{"formula": "bare Ru(0001) vs. methylated amorphous SiO₂ standing in for SiOCH, σ(Si-CH₃) = 2.8 nm⁻², σ(OH) = 1.4 nm⁻²", "case": "initial uptake of (2,4-dimethylpentadienyl)(ethylcyclopentadienyl)ruthenium after the inhibitor (dimethylamino)trimethylsilane (100 Pa; a layer with a one-molecule gap in each cell wherever it stays, which leaves SiOCH with none), 10 Pa precursor partial pressure", "xc": "transition-state theory on r²SCAN+rVV10 (no better than guessing on published processes)", "remark": "this method missed its lab check on sticking probabilities; first steps on ideal surfaces, not a film's selectivity; one patch of a glass that a learned potential made; the limits are for a further step that takes 1 s or no time; the slab may have a lower form; this approach missed its lab check on selectivity; uptake on Ru(0001) may be too high; uptake on SiOCH may be too low", "lower bound on the orders of magnitude by which uptake is faster on Ru(0001) than on SiOCH at 150 °C": 11.2, "upper estimate of log10 of the uptake rate on Ru(0001) relative to SiOCH at 150 °C": 12.7}